Computed values

* Zr4Al3Ge (Pmm2): DFT (r2SCAN) net magnetic moment 0.00 μB per atom
* CaNdNi2 (P3m1): DFT (r2SCAN) (remark: 4f moments left out) net magnetic moment 0.00 μB per atom
* Mg2PoTe (R-3m): r2SCAN+rVV10 density 5.88 g/cm³, energy above competing phases 39 meV/atom, cohesive energy 2.99 eV/atom
* InTiAsO6 (P-31c): DFT (r2SCAN) density 5.68 g/cm³, energy above competing phases 29 meV/atom, cohesive energy 5.14 eV/atom
* GaSe, doped with 10^17.8 cm⁻³ Be, grown at 900 °C with anion share 1: r2SCAN (remark: in holes, at the solubility limit) log10 of the doping limit per cm³ 17.31
* ThUSi (P4/nmm): DFT (r2SCAN) net magnetic moment 0.00 μB per atom
* LaInSi (Imma), (105) surface: DFT (r2SCAN) surface energy 0.82 J/m²
* GaAs with 2×10¹³ cm⁻³ Ge at +0.48% strain: effective-mass theory with HSE06 parameters and dopant level (remark: the next with an even envelope) splitting to the next level 20.4 meV
* CaPd6Sn (P4/mmm): DFT (r2SCAN) calculated band gap 0.00 eV
* rock-salt indium monotelluride(210): DFT-PBE work function 4.39 eV
* CsCl-type ruthenium monosilicide: DFT-PBE net magnetic moment 0.00 μB per atom
* AlN: AlN with 1 C, 1 Sc and 3 H added, and 1 Al removed, structure c5de2c: PBEsol energy from the start -3.90 eV